Relaxed structures from a DFT study of SiH2(NHtBu)2 adsorbed on bare Si0.5Ge0.5(100), with buckled dimers (p(2×2))

They can include metastable forms and reference structures, such as a clean host or a free molecule. Learned potentials proposed many of the starting structures, and made any amorphous part.

A slab (C8Ge56H54N2Si57), relaxed in r2SCAN+rVV10 with the first 64 atoms held:
177
Lattice="15.6507 0 0 0 15.6507 0 0 0 34" pbc="T T F"
H 3.106 1.932 5.044
H 12.511 1.949 5.015
H 0.802 1.977 5.049
H 4.72 1.985 5.044
H 7.021 1.953 5.046
H 8.6 1.961 5.017
H 10.97 1.971 5.021
H 14.876 1.952 5.017
H 0.786 5.855 5
H 3.148 5.877 5.029
H 4.722 5.863 5.037
H 7.016 5.871 5.036
H 8.607 5.855 5.006
H 10.966 5.875 5.018
H 12.543 5.861 5.042
H 14.841 5.87 5.036
H 0.775 9.786 5.017
H 3.144 9.796 5.021
H 4.685 9.774 5.015
H 7.051 9.777 5.017
H 8.627 9.803 5.049
H 10.931 9.757 5.044
H 12.545 9.81 5.044
H 14.847 9.778 5.046
H 0.782 13.68 5.006
H 3.14 13.701 5.018
H 4.718 13.687 5.042
H 7.015 13.696 5.036
H 8.612 13.68 5
H 10.973 13.703 5.029
H 12.547 13.688 5.037
H 14.841 13.697 5.036
Si 1.956 1.956 5.959
Si 5.869 1.956 5.959
Ge 9.782 1.956 5.959
Ge 13.694 1.956 5.959
Ge 1.956 5.869 5.959
Si 5.869 5.869 5.959
Ge 9.782 5.869 5.959
Si 13.694 5.869 5.959
Ge 1.956 9.782 5.959
Ge 5.869 9.782 5.959
Si 9.782 9.782 5.959
Si 13.694 9.782 5.959
Ge 1.956 13.694 5.959
Si 5.869 13.694 5.959
Ge 9.782 13.694 5.959
Si 13.694 13.694 5.959
Ge 1.956 0 7.343
Si 5.869 0 7.343
Si 9.782 0 7.343
Si 13.694 0 7.343
Si 1.956 3.913 7.343
Ge 5.869 3.913 7.343
Ge 9.782 3.913 7.343
Ge 13.694 3.913 7.343
Si 1.956 7.825 7.343
Si 5.869 7.825 7.343
Ge 9.782 7.825 7.343
Si 13.694 7.825 7.343
Ge 1.956 11.738 7.343
Ge 5.869 11.738 7.343
Si 9.782 11.738 7.343
Ge 13.694 11.738 7.343
Ge 7.828 0.02 8.724
Ge 0.028 3.938 8.741
Si 3.894 3.943 8.697
Si 11.737 3.908 8.717
Si 3.912 7.741 8.668
Ge 0.002 7.844 8.72
Si 11.758 7.768 8.679
Si 3.91 11.754 8.724
Ge 7.854 11.778 8.741
Si 11.717 11.784 8.71
Si 3.937 15.595 8.69
Si 11.736 15.564 8.674
Ge 7.825 3.983 8.786
Ge 7.796 7.81 8.765
Ge 15.649 11.819 8.796
Ge 15.623 15.633 8.768
Ge 3.942 1.933 9.977
Ge 11.781 1.892 9.989
Ge 3.936 9.726 9.975
Si 7.796 9.813 10.049
Ge 11.765 9.754 9.967
Si 7.809 1.991 10.057
Si 15.64 1.977 10.058
Si 3.946 5.845 10.124
Si 15.622 9.816 10.051
Ge 11.74 5.846 10.153
Si 7.789 5.908 10.237
Ge 15.638 5.901 10.217
Ge 3.918 13.682 10.192
Ge 7.813 13.732 10.232
Si 11.779 13.685 10.16
Si 15.616 13.741 10.264
Ge 1.967 1.9 11.385
Si 5.881 1.937 11.358
Si 13.72 1.936 11.372
Ge 9.78 1.955 11.396
Ge 1.944 9.764 11.389
Si 5.872 9.79 11.365
Ge 9.774 9.76 11.382
Si 13.696 9.752 11.355
Ge 2.022 5.85 11.596
Si 5.839 5.893 11.578
Ge 9.755 5.912 11.643
Si 13.666 5.87 11.601
Si 5.859 13.694 11.645
Ge 9.841 13.704 11.63
Si 13.674 13.758 11.631
Ge 1.927 13.761 11.693
Si 13.694 3.824 12.796
Si 5.824 7.926 12.846
Si 13.611 7.895 12.841
Si 5.8 0.094 12.86
Si 13.687 0.159 12.918
Ge 5.889 3.828 12.882
Si 5.912 11.639 12.865
Ge 13.725 11.645 12.878
Ge 9.924 0.069 13.043
Si 2.049 0.152 13.007
Ge 1.809 3.828 12.971
Ge 9.628 3.863 13.016
Ge 2.139 7.851 13.01
Si 9.919 7.919 12.976
Ge 1.827 11.661 13.011
Ge 9.642 11.667 13.009
Si 11.715 2.961 13.622
Si 0.017 8.694 13.589
Si 7.857 8.778 13.61
Si 7.821 0.958 13.656
Si 3.853 2.889 13.663
Si 11.692 10.71 13.669
Si 3.913 10.757 13.652
Si 0.029 0.833 14.046
Ge 15.482 3.306 14.375
Ge 3.987 0.595 14.472
Ge 11.857 0.705 14.509
Ge 7.723 3.25 14.539
Ge 11.809 8.406 14.485
Ge 4.059 8.465 14.523
Ge 15.566 10.945 14.484
Ge 7.701 11.065 14.492
H 14.425 13.908 14.833
H 1.284 13.847 15.005
C 14.361 13.992 15.919
N 0.02 0.456 15.971
H 1.847 2.482 15.969
C 1.206 13.908 16.093
H 14.763 0.868 16.223
H 13.454 14.548 16.171
H 14.273 12.98 16.318
H 1.151 12.886 16.472
H 2.113 14.375 16.475
C 15.599 14.653 16.502
H 0.783 4.572 16.719
Si 1.234 1.544 16.918
H 14.097 3.56 16.93
H 2.215 0.568 17.416
C 0.798 4.704 17.802
C 14.144 3.722 18.01
H 0.405 5.699 18.019
C 15.447 14.681 18.025
N 0.505 2.299 18.249
H 1.83 4.653 18.153
H 13.709 4.701 18.223
H 14.584 15.281 18.324
H 15.28 13.661 18.372
H 13.534 2.962 18.506
C 15.593 3.648 18.498
H 0.689 15.052 18.53
H 0.344 1.689 19.039
C 15.639 3.874 20.008
H 15.226 4.852 20.257
H 1.015 3.826 20.373
H 15.045 3.119 20.532

A slab (C8Ge56H54N2Si57), relaxed in r2SCAN+rVV10 with the first 64 atoms held:
177
Lattice="15.6507 0 0 0 15.6507 0 0 0 34" pbc="T T F"
H 3.106 1.932 5.044
H 12.511 1.949 5.015
H 0.802 1.977 5.049
H 4.72 1.985 5.044
H 7.021 1.953 5.046
H 8.6 1.961 5.017
H 10.97 1.971 5.021
H 14.876 1.952 5.017
H 0.786 5.855 5
H 3.148 5.877 5.029
H 4.722 5.863 5.037
H 7.016 5.871 5.036
H 8.607 5.855 5.006
H 10.966 5.875 5.018
H 12.543 5.861 5.042
H 14.841 5.87 5.036
H 0.775 9.786 5.017
H 3.144 9.796 5.021
H 4.685 9.774 5.015
H 7.051 9.777 5.017
H 8.627 9.803 5.049
H 10.931 9.757 5.044
H 12.545 9.81 5.044
H 14.847 9.778 5.046
H 0.782 13.68 5.006
H 3.14 13.701 5.018
H 4.718 13.687 5.042
H 7.015 13.696 5.036
H 8.612 13.68 5
H 10.973 13.703 5.029
H 12.547 13.688 5.037
H 14.841 13.697 5.036
Si 1.956 1.956 5.959
Si 5.869 1.956 5.959
Ge 9.782 1.956 5.959
Ge 13.694 1.956 5.959
Ge 1.956 5.869 5.959
Si 5.869 5.869 5.959
Ge 9.782 5.869 5.959
Si 13.694 5.869 5.959
Ge 1.956 9.782 5.959
Ge 5.869 9.782 5.959
Si 9.782 9.782 5.959
Si 13.694 9.782 5.959
Ge 1.956 13.694 5.959
Si 5.869 13.694 5.959
Ge 9.782 13.694 5.959
Si 13.694 13.694 5.959
Ge 1.956 0 7.343
Si 5.869 0 7.343
Si 9.782 0 7.343
Si 13.694 0 7.343
Si 1.956 3.913 7.343
Ge 5.869 3.913 7.343
Ge 9.782 3.913 7.343
Ge 13.694 3.913 7.343
Si 1.956 7.825 7.343
Si 5.869 7.825 7.343
Ge 9.782 7.825 7.343
Si 13.694 7.825 7.343
Ge 1.956 11.738 7.343
Ge 5.869 11.738 7.343
Si 9.782 11.738 7.343
Ge 13.694 11.738 7.343
Ge 7.827 0.021 8.725
Si 11.74 3.929 8.726
Ge 0.027 3.959 8.748
Si 3.887 3.957 8.708
Si 3.91 7.744 8.675
Ge 0.003 7.843 8.727
Si 11.763 7.763 8.688
Si 3.918 11.742 8.711
Ge 7.853 11.773 8.74
Si 11.715 11.762 8.702
Si 3.939 15.591 8.682
Si 11.732 15.569 8.665
Ge 7.825 3.987 8.788
Ge 7.797 7.81 8.765
Ge 15.649 11.799 8.787
Ge 15.622 15.633 8.761
Ge 3.945 1.928 9.967
Ge 11.759 1.901 9.976
Si 15.622 1.985 10.043
Ge 3.944 9.733 9.98
Ge 11.791 9.743 9.982
Si 7.798 1.994 10.057
Si 7.808 9.809 10.052
Si 15.642 9.81 10.065
Si 11.75 13.674 10.116
Si 3.926 5.858 10.155
Si 7.793 5.909 10.245
Ge 11.769 5.857 10.199
Ge 3.937 13.669 10.162
Ge 7.807 13.73 10.226
Si 15.617 13.728 10.228
Ge 15.634 5.912 10.253
Ge 1.95 1.919 11.374
Si 5.872 1.933 11.363
Ge 9.771 1.956 11.398
Si 13.698 1.957 11.358
Ge 1.97 9.749 11.389
Si 13.72 9.729 11.373
Si 5.884 9.792 11.365
Ge 9.788 9.758 11.38
Si 13.647 13.722 11.54
Si 5.838 5.9 11.582
Ge 1.945 13.716 11.624
Si 5.856 13.688 11.643
Ge 9.832 13.696 11.612
Ge 2.003 5.9 11.664
Ge 9.761 5.918 11.659
Si 13.69 5.899 11.694
Si 13.627 0.081 12.822
Ge 13.682 11.667 12.818
Si 5.806 0.088 12.863
Ge 5.897 3.832 12.886
Si 13.736 3.801 12.858
Si 5.803 7.93 12.851
Si 13.662 7.966 12.938
Si 5.904 11.635 12.865
Si 2.115 0.064 12.956
Ge 9.938 0.055 13.029
Ge 1.813 3.821 12.996
Ge 9.653 3.858 13.026
Si 9.9 7.932 12.988
Ge 2.057 7.956 13.041
Ge 1.83 11.667 12.982
Ge 9.619 11.669 12.998
Si 0.033 0.874 13.552
Si 7.837 0.947 13.648
Si 7.832 8.787 13.614
Si 11.675 10.74 13.646
Si 3.901 10.758 13.649
Si 3.866 2.884 13.67
Si 11.735 2.933 13.65
Si 15.642 8.658 14.084
Ge 15.528 3.123 14.438
Ge 15.523 11.141 14.416
Ge 3.981 0.579 14.486
Ge 11.884 0.641 14.518
Ge 7.737 3.236 14.538
Ge 4.043 8.477 14.514
Ge 11.777 8.463 14.479
Ge 7.69 11.074 14.49
H 14.397 6.065 14.827
H 1.257 6.006 15.004
C 14.331 6.129 15.915
N 15.625 8.249 16.004
H 1.77 10.269 16.012
C 1.181 6.061 16.091
H 13.422 6.678 16.175
H 14.245 5.111 16.295
H 14.71 8.641 16.259
H 1.145 5.037 16.466
H 2.081 6.541 16.474
C 15.565 6.784 16.511
H 13.957 10.862 16.738
Si 1.167 9.332 16.972
H 0.357 12.39 16.953
H 2.172 8.394 17.498
C 13.814 10.925 17.821
C 15.412 6.777 18.034
H 13.116 11.745 18.006
C 0.144 12.461 18.021
H 13.352 10 18.175
H 15.122 13.309 18.171
N 0.421 10.034 18.323
H 15.241 5.748 18.353
H 14.556 7.376 18.351
H 0.655 7.131 18.548
C 15.148 11.175 18.532
H 1.076 12.654 18.554
H 0.533 9.488 19.166
C 14.907 11.283 20.035
H 14.241 12.118 20.252
H 14.441 10.372 20.421
H 0.197 11.448 20.565

A slab (C8Ge56H54N2Si57), relaxed in r2SCAN+rVV10 with the first 64 atoms held:
177
Lattice="15.6507 0 0 0 15.6507 0 0 0 34" pbc="T T F"
H 3.106 1.932 5.044
H 12.511 1.949 5.015
H 0.802 1.977 5.049
H 4.72 1.985 5.044
H 7.021 1.953 5.046
H 8.6 1.961 5.017
H 10.97 1.971 5.021
H 14.876 1.952 5.017
H 0.786 5.855 5
H 3.148 5.877 5.029
H 4.722 5.863 5.037
H 7.016 5.871 5.036
H 8.607 5.855 5.006
H 10.966 5.875 5.018
H 12.543 5.861 5.042
H 14.841 5.87 5.036
H 0.775 9.786 5.017
H 3.144 9.796 5.021
H 4.685 9.774 5.015
H 7.051 9.777 5.017
H 8.627 9.803 5.049
H 10.931 9.757 5.044
H 12.545 9.81 5.044
H 14.847 9.778 5.046
H 0.782 13.68 5.006
H 3.14 13.701 5.018
H 4.718 13.687 5.042
H 7.015 13.696 5.036
H 8.612 13.68 5
H 10.973 13.703 5.029
H 12.547 13.688 5.037
H 14.841 13.697 5.036
Si 1.956 1.956 5.959
Si 5.869 1.956 5.959
Ge 9.782 1.956 5.959
Ge 13.694 1.956 5.959
Ge 1.956 5.869 5.959
Si 5.869 5.869 5.959
Ge 9.782 5.869 5.959
Si 13.694 5.869 5.959
Ge 1.956 9.782 5.959
Ge 5.869 9.782 5.959
Si 9.782 9.782 5.959
Si 13.694 9.782 5.959
Ge 1.956 13.694 5.959
Si 5.869 13.694 5.959
Ge 9.782 13.694 5.959
Si 13.694 13.694 5.959
Ge 1.956 0 7.343
Si 5.869 0 7.343
Si 9.782 0 7.343
Si 13.694 0 7.343
Si 1.956 3.913 7.343
Ge 5.869 3.913 7.343
Ge 9.782 3.913 7.343
Ge 13.694 3.913 7.343
Si 1.956 7.825 7.343
Si 5.869 7.825 7.343
Ge 9.782 7.825 7.343
Si 13.694 7.825 7.343
Ge 1.956 11.738 7.343
Ge 5.869 11.738 7.343
Si 9.782 11.738 7.343
Ge 13.694 11.738 7.343
Ge 7.83 0.011 8.729
Ge 0.031 3.948 8.735
Si 3.89 3.948 8.703
Si 11.738 3.921 8.717
Si 3.91 7.743 8.671
Si 11.763 7.775 8.685
Ge 0.003 7.856 8.722
Si 3.912 11.746 8.718
Ge 7.854 11.772 8.743
Si 11.714 11.774 8.708
Si 3.937 15.59 8.686
Si 11.737 15.558 8.68
Ge 7.824 3.985 8.784
Ge 7.792 7.812 8.758
Ge 0 11.812 8.789
Ge 15.619 15.625 8.772
Ge 3.944 1.925 9.975
Ge 11.763 1.9 9.979
Si 7.798 1.991 10.05
Si 15.624 1.984 10.042
Ge 3.924 9.728 9.982
Si 7.793 9.804 10.047
Ge 11.749 9.756 9.983
Si 3.946 5.851 10.135
Si 15.604 9.825 10.062
Ge 0.003 5.907 10.209
Si 7.791 5.913 10.229
Ge 11.759 5.853 10.166
Ge 3.932 13.674 10.178
Ge 7.828 13.723 10.245
Si 11.77 13.669 10.161
Si 15.609 13.725 10.262
Ge 1.946 1.934 11.381
Si 5.877 1.937 11.363
Ge 9.768 1.969 11.391
Si 13.703 1.972 11.361
Ge 1.931 9.782 11.396
Si 5.866 9.79 11.359
Ge 9.751 9.782 11.384
Si 13.679 9.787 11.366
Ge 2.022 5.876 11.614
Si 5.846 5.907 11.579
Ge 9.758 5.934 11.63
Si 13.705 5.873 11.609
Si 5.863 13.698 11.643
Si 13.664 13.695 11.628
Ge 1.938 13.734 11.658
Ge 9.851 13.673 11.66
Si 13.655 0.116 12.85
Si 13.763 3.838 12.839
Si 5.835 7.939 12.848
Si 13.677 7.916 12.812
Si 5.814 0.096 12.869
Ge 5.905 3.84 12.881
Si 5.928 11.643 12.853
Ge 13.699 11.604 12.939
Si 2.099 0.098 12.984
Ge 9.947 0.078 13.027
Ge 1.821 3.845 12.999
Ge 9.638 3.889 12.998
Ge 2.142 7.884 13.03
Si 9.926 7.933 12.962
Ge 9.695 11.6 13.012
Ge 1.851 11.675 13.026
Si 0.038 0.964 13.615
Si 11.739 3.016 13.595
Si 0.039 8.765 13.626
Si 7.871 8.793 13.608
Si 7.844 0.959 13.654
Si 3.873 2.898 13.666
Si 3.937 10.761 13.652
Si 11.704 10.845 14.099
Ge 11.856 8.376 14.381
Ge 3.988 0.6 14.488
Ge 11.885 0.765 14.48
Ge 7.745 3.256 14.537
Ge 15.531 3.257 14.488
Ge 4.076 8.476 14.526
Ge 15.595 11.029 14.522
Ge 7.707 11.078 14.471
H 12.976 13.441 14.895
H 10.476 13.523 15.016
H 9.855 9.231 15.991
N 11.688 11.242 16.02
C 13.026 13.343 15.98
C 10.528 13.459 16.104
H 13.919 12.769 16.236
H 12.585 10.822 16.293
H 13.127 14.348 16.392
C 11.768 12.7 16.542
H 9.607 13.002 16.465
H 10.586 14.479 16.486
H 10.911 7.143 16.774
Si 10.444 10.174 16.95
H 13.221 8.206 16.969
H 9.457 11.157 17.421
C 10.905 7.013 17.858
H 11.32 6.028 18.074
C 13.186 8.05 18.051
C 11.888 12.679 18.067
H 9.873 7.042 18.214
H 13.646 7.083 18.263
N 11.141 9.425 18.301
H 12.736 12.069 18.39
H 12.06 13.699 18.412
C 11.738 8.09 18.548
H 13.781 8.826 18.539
H 10.98 12.322 18.556
H 11.27 10.033 19.097
C 11.709 7.866 20.059
H 12.149 6.899 20.307
H 10.683 7.887 20.431
H 12.286 8.637 20.577

A slab (C8Ge56H54N2Si57), relaxed in r2SCAN+rVV10 with the first 64 atoms held:
177
Lattice="15.6507 0 0 0 15.6507 0 0 0 34" pbc="T T F"
H 3.106 1.932 5.044
H 12.511 1.949 5.015
H 0.802 1.977 5.049
H 4.72 1.985 5.044
H 7.021 1.953 5.046
H 8.6 1.961 5.017
H 10.97 1.971 5.021
H 14.876 1.952 5.017
H 0.786 5.855 5
H 3.148 5.877 5.029
H 4.722 5.863 5.037
H 7.016 5.871 5.036
H 8.607 5.855 5.006
H 10.966 5.875 5.018
H 12.543 5.861 5.042
H 14.841 5.87 5.036
H 0.775 9.786 5.017
H 3.144 9.796 5.021
H 4.685 9.774 5.015
H 7.051 9.777 5.017
H 8.627 9.803 5.049
H 10.931 9.757 5.044
H 12.545 9.81 5.044
H 14.847 9.778 5.046
H 0.782 13.68 5.006
H 3.14 13.701 5.018
H 4.718 13.687 5.042
H 7.015 13.696 5.036
H 8.612 13.68 5
H 10.973 13.703 5.029
H 12.547 13.688 5.037
H 14.841 13.697 5.036
Si 1.956 1.956 5.959
Si 5.869 1.956 5.959
Ge 9.782 1.956 5.959
Ge 13.694 1.956 5.959
Ge 1.956 5.869 5.959
Si 5.869 5.869 5.959
Ge 9.782 5.869 5.959
Si 13.694 5.869 5.959
Ge 1.956 9.782 5.959
Ge 5.869 9.782 5.959
Si 9.782 9.782 5.959
Si 13.694 9.782 5.959
Ge 1.956 13.694 5.959
Si 5.869 13.694 5.959
Ge 9.782 13.694 5.959
Si 13.694 13.694 5.959
Ge 1.956 0 7.343
Si 5.869 0 7.343
Si 9.782 0 7.343
Si 13.694 0 7.343
Si 1.956 3.913 7.343
Ge 5.869 3.913 7.343
Ge 9.782 3.913 7.343
Ge 13.694 3.913 7.343
Si 1.956 7.825 7.343
Si 5.869 7.825 7.343
Ge 9.782 7.825 7.343
Si 13.694 7.825 7.343
Ge 1.956 11.738 7.343
Ge 5.869 11.738 7.343
Si 9.782 11.738 7.343
Ge 13.694 11.738 7.343
Ge 7.826 0.009 8.731
Ge 0.026 3.95 8.737
Si 3.889 3.948 8.7
Si 11.739 3.919 8.719
Si 3.911 7.751 8.671
Si 11.763 7.767 8.685
Ge 15.649 7.848 8.717
Si 3.912 11.746 8.723
Ge 7.854 11.777 8.742
Si 11.715 11.774 8.703
Si 3.938 15.581 8.694
Si 11.735 15.565 8.673
Ge 7.829 3.982 8.78
Ge 7.798 7.821 8.763
Ge 0 11.806 8.791
Ge 15.624 15.625 8.77
Ge 3.941 1.925 9.971
Ge 11.759 1.898 9.984
Si 7.799 1.99 10.049
Si 15.62 1.984 10.041
Ge 3.919 9.731 9.992
Ge 11.759 9.753 9.976
Si 3.943 5.854 10.125
Si 7.777 9.82 10.055
Si 15.62 9.81 10.056
Si 11.767 13.675 10.141
Ge 11.765 5.848 10.173
Si 7.813 5.909 10.218
Ge 15.635 5.91 10.215
Ge 3.937 13.665 10.201
Ge 7.802 13.72 10.252
Si 15.635 13.724 10.258
Ge 1.943 1.944 11.377
Si 5.876 1.942 11.356
Ge 9.764 1.956 11.398
Si 13.701 1.967 11.365
Ge 1.924 9.808 11.397
Si 5.855 9.822 11.371
Ge 9.762 9.761 11.38
Si 13.693 9.758 11.359
Si 5.864 5.899 11.537
Ge 2.009 5.894 11.596
Ge 9.773 5.915 11.643
Si 13.692 5.876 11.643
Ge 9.841 13.693 11.628
Si 13.671 13.726 11.581
Ge 1.949 13.711 11.695
Si 5.857 13.663 11.696
Si 5.876 7.923 12.783
Si 5.817 0.106 12.863
Si 13.658 0.108 12.851
Si 13.747 3.821 12.859
Ge 5.932 3.86 12.857
Si 13.647 7.925 12.867
Si 5.883 11.589 12.931
Ge 13.743 11.66 12.878
Si 2.103 0.111 12.979
Ge 9.948 0.059 13.039
Ge 1.8 3.873 12.978
Ge 9.664 3.862 13.015
Ge 2.124 7.898 13.004
Si 9.95 7.921 12.974
Ge 1.883 11.615 13.035
Ge 9.666 11.657 13.013
Si 0.04 0.963 13.616
Si 11.747 2.945 13.647
Si 3.875 2.978 13.606
Si 0.031 8.785 13.648
Si 7.885 8.764 13.587
Si 7.849 0.958 13.651
Si 11.72 10.713 13.671
Si 3.93 10.885 14.085
Ge 3.992 0.717 14.439
Ge 4.11 8.42 14.4
Ge 11.892 0.66 14.524
Ge 7.748 3.256 14.534
Ge 15.536 3.258 14.491
Ge 11.827 8.413 14.488
Ge 7.735 11.024 14.476
Ge 15.571 11.07 14.525
H 5.183 13.465 14.867
H 2.673 13.536 15.049
H 2.108 9.248 15.999
N 3.941 11.268 16.008
C 5.25 13.382 15.954
C 2.752 13.465 16.136
H 6.156 12.826 16.204
H 4.849 10.858 16.26
H 5.338 14.394 16.351
C 4.013 12.721 16.539
H 1.848 12.991 16.515
H 2.803 14.483 16.523
H 3.2 7.144 16.754
H 5.523 8.19 16.941
Si 2.727 10.179 16.953
H 1.747 11.153 17.457
C 3.201 7.011 17.837
H 3.613 6.023 18.048
C 5.49 8.033 18.023
C 4.169 12.693 18.061
H 2.172 7.043 18.2
H 5.946 7.063 18.235
N 3.455 9.421 18.282
H 5.033 12.093 18.359
H 4.335 13.713 18.409
C 4.045 8.081 18.524
H 6.091 8.806 18.508
H 3.278 12.32 18.569
H 3.599 10.027 19.078
C 4.019 7.854 20.035
H 4.448 6.882 20.28
H 2.994 7.886 20.411
H 4.606 8.618 20.553

A slab (C8Ge56H54N2Si57), relaxed in r2SCAN+rVV10 with the first 64 atoms held:
177
Lattice="15.6507 0 0 0 15.6507 0 0 0 34" pbc="T T F"
H 3.106 1.932 5.044
H 12.511 1.949 5.015
H 0.802 1.977 5.049
H 4.72 1.985 5.044
H 7.021 1.953 5.046
H 8.6 1.961 5.017
H 10.97 1.971 5.021
H 14.876 1.952 5.017
H 0.786 5.855 5
H 3.148 5.877 5.029
H 4.722 5.863 5.037
H 7.016 5.871 5.036
H 8.607 5.855 5.006
H 10.966 5.875 5.018
H 12.543 5.861 5.042
H 14.841 5.87 5.036
H 0.775 9.786 5.017
H 3.144 9.796 5.021
H 4.685 9.774 5.015
H 7.051 9.777 5.017
H 8.627 9.803 5.049
H 10.931 9.757 5.044
H 12.545 9.81 5.044
H 14.847 9.778 5.046
H 0.782 13.68 5.006
H 3.14 13.701 5.018
H 4.718 13.687 5.042
H 7.015 13.696 5.036
H 8.612 13.68 5
H 10.973 13.703 5.029
H 12.547 13.688 5.037
H 14.841 13.697 5.036
Si 1.956 1.956 5.959
Si 5.869 1.956 5.959
Ge 9.782 1.956 5.959
Ge 13.694 1.956 5.959
Ge 1.956 5.869 5.959
Si 5.869 5.869 5.959
Ge 9.782 5.869 5.959
Si 13.694 5.869 5.959
Ge 1.956 9.782 5.959
Ge 5.869 9.782 5.959
Si 9.782 9.782 5.959
Si 13.694 9.782 5.959
Ge 1.956 13.694 5.959
Si 5.869 13.694 5.959
Ge 9.782 13.694 5.959
Si 13.694 13.694 5.959
Ge 1.956 0 7.343
Si 5.869 0 7.343
Si 9.782 0 7.343
Si 13.694 0 7.343
Si 1.956 3.913 7.343
Ge 5.869 3.913 7.343
Ge 9.782 3.913 7.343
Ge 13.694 3.913 7.343
Si 1.956 7.825 7.343
Si 5.869 7.825 7.343
Ge 9.782 7.825 7.343
Si 13.694 7.825 7.343
Ge 1.956 11.738 7.343
Ge 5.869 11.738 7.343
Si 9.782 11.738 7.343
Ge 13.694 11.738 7.343
Ge 7.83 0.009 8.712
Si 11.74 3.922 8.72
Si 3.892 3.972 8.689
Ge 0.002 7.831 8.729
Si 3.911 7.75 8.677
Si 11.763 7.771 8.69
Si 3.914 11.744 8.712
Ge 7.854 11.748 8.735
Si 11.717 11.776 8.706
Si 3.937 15.618 8.687
Si 11.737 15.585 8.685
Ge 0.027 3.932 8.753
Ge 7.822 3.97 8.794
Ge 7.798 7.797 8.764
Ge 15.641 11.787 8.781
Ge 15.62 15.634 8.762
Ge 11.776 1.92 10.013
Ge 3.941 1.966 9.967
Ge 3.94 9.736 9.991
Ge 11.774 9.757 9.985
Si 7.817 1.964 10.055
Si 15.63 1.964 10.076
Si 3.938 5.858 10.147
Si 7.803 9.79 10.056
Si 15.619 9.801 10.063
Si 11.766 13.68 10.14
Ge 11.755 5.85 10.178
Si 7.797 5.899 10.248
Ge 15.638 5.891 10.246
Ge 3.928 13.684 10.153
Ge 7.838 13.712 10.199
Si 15.584 13.717 10.209
Si 5.881 1.942 11.32
Ge 9.772 1.949 11.408
Si 13.714 1.95 11.403
Ge 1.966 1.98 11.374
Ge 9.777 9.746 11.382
Ge 1.943 9.777 11.388
Si 5.881 9.777 11.37
Si 13.703 9.75 11.38
Ge 2.018 5.87 11.644
Si 5.844 5.9 11.591
Si 5.877 13.637 11.585
Ge 1.905 13.685 11.58
Ge 9.841 13.681 11.619
Si 13.66 13.725 11.593
Ge 9.763 5.905 11.662
Si 13.677 5.866 11.656
Si 5.97 0.047 12.744
Si 1.839 0.071 12.83
Ge 5.976 3.794 12.839
Si 13.618 0.1 12.873
Si 13.746 3.813 12.875
Si 5.8 7.936 12.869
Si 13.599 7.911 12.886
Si 5.949 11.63 12.853
Ge 13.732 11.656 12.891
Ge 9.935 0.054 13.003
Ge 1.824 3.816 13.019
Ge 9.7 3.84 13.026
Ge 2.071 7.908 13.022
Si 9.895 7.924 12.979
Ge 9.653 11.649 12.997
Ge 1.805 11.682 13.002
Si 7.835 8.772 13.624
Si 3.913 10.822 13.575
Si 7.875 0.942 13.691
Si 11.77 2.914 13.655
Si 15.617 8.771 13.666
Si 11.704 10.709 13.662
Ge 3.922 0.725 13.808
Si 15.578 0.949 13.768
Si 3.946 3.169 13.923
Ge 11.849 0.643 14.508
Ge 7.774 3.219 14.53
Ge 15.516 3.284 14.525
Ge 11.777 8.419 14.493
Ge 4.01 8.587 14.481
Ge 7.717 11.062 14.496
Ge 15.561 11.065 14.546
H 4.574 5.728 14.836
H 5.492 14.147 15.01
H 3.974 13.378 15.51
H 6.075 5.215 15.638
C 5.05 5.553 15.803
H 2.742 15.478 15.804
N 3.617 0.338 15.949
H 5.251 2.885 15.904
N 4.269 3.198 15.88
H 2.307 5.063 15.85
C 4.883 13.869 15.872
H 1.804 2.228 16.097
H 6.294 0.595 16.19
H 5.076 6.509 16.325
H 5.451 13.14 16.453
Si 3.166 1.945 16.577
C 4.268 4.557 16.635
C 4.55 15.076 16.738
C 2.827 5.009 16.809
C 5.802 0.213 17.089
H 2.822 6.008 17.246
H 2.256 4.356 17.475
H 6.514 15.215 17.6
H 2.908 14.055 17.727
H 5.583 1.048 17.763
H 5.994 3.99 17.821
H 3.279 1.964 18.046
C 4.976 4.36 17.973
C 3.812 14.61 17.992
H 5.048 5.327 18.472
H 4.442 3.683 18.638
H 4.456 13.94 18.563
H 3.536 15.443 18.64
